DFT results

When a neutral scandium monovacancy (site 3 of 4) in monoclinic heptascandium decachloride (C2/m, no. 12) (supercell of 51 atoms) is calculated with DFT-r2SCAN, the density of states within about 0.4 eV of the Fermi level is 0.481 states/eV per atom.
When a nanosheet of AlGa5Se3S3 is calculated with DFT-PBEsol, the highest zone-centre vibration of the computed cell is 416.1 cm⁻¹ and the energy of mixing from Ga2SeS and Al2SeS as such sheets is -2.807 meV/atom.
We ran DFT-r2SCAN on the hexagonal Pt3In2 (0001) surface (P63/mmc, no. 194) (13.7-Å-thick slab) (remark: doubtful: it includes the strain energy of another functional's geometry) and found that its surface energy is 1.03 J/m2.
We ran DFT-PBEsol on a (10-10) thin film of AuZnGa (~12 Å thick, indexed on the ordered crystal's axes, outermost Au replaced by Ag) and found that its work function is 4.56 eV.
We ran PW91 on the cubic TaWMo2 (110) surface (Fm-3m, no. 225) (9.1-Å-thick slab) (remark: doubtful: it includes the strain energy of another functional's geometry) and found that its surface energy is 2.93 J/m2.
We ran PET-MAD-S 1.6+D3(BJ) (machine-learned potential) on orthorhombic Al2In2P2AsSb (Pmm2, no. 25) and found that its bulk modulus is 64 GPa.
We ran PET-OMat-S (machine-learned potential) on Ga2AsSb (Pmc21) and found that its formation energy is -0.21 eV/atom.
When the monoclinic Hf2V2CN3 (010) surface (C2/m, no. 12) (7.7-Å-thick slab) is calculated with DFT-PBEsol, the density of states within about 0.2 eV of the Fermi level is 0.651 states/eV per atom.
We ran DFT-PBEsol on the monoclinic Au3In2Sb (010) surface (C2/m, no. 12) (5.2-Å-thick slab) (remark: doubtful) and found that its density of states within about 0.2 eV of the Fermi level is 0.359 states/eV per atom.
We ran revPBE on the (100) surface of InAl2As3 (I-4m2) (4.1 Å film) and found that its ionization energy is 5.08 eV.
We ran DFT-PBE on the monoclinic CoPdSi2 (100) surface (P21, no. 4) (4.6-Å-thick slab) and found that its density of states within about 0.2 eV of the Fermi level is 0.534 states/eV per atom.
We ran DFT-PBEsol on the orthorhombic zirconia (100) surface (Pca21, no. 29) (7.9-Å-thick slab) and found that its electron affinity is 3.77 eV. Experimentally, ZrO2 (phase not stated) has an electron affinity of 2.07 eV.